Calculated properties

Within PBEsol on HSE06 geometries, an interstitial Cu atom in zincblende Si$_{0.5}$Ge$_{0.5}$ (an ordered alloy, charge 0, spin 1/2, about Td symmetry, nucleus: Si with 4 Ge at 2.40 Å, 7.21 Å from the atom with the most spin, mean of 4 alike) (remark: probably depends on the cell's size) is found to have a Voronoi atomic spin population ρ of 0.003 electrons. An S atom (bonded to 3 O and C) of intact adsorbed MeSO3H on bare Cu(111) (coverage 1.14 per nm²) was studied in RPBE ΔSCF on r2SCAN+rVV10 geometries (remark: not checked against measurements), where its core-level S 2p3/2 binding-energy shift (relative to S bonded to 3 O and C in gaseous MeSO3H, after adding the adsorbate-free surface's work function) equals -1.58 eV.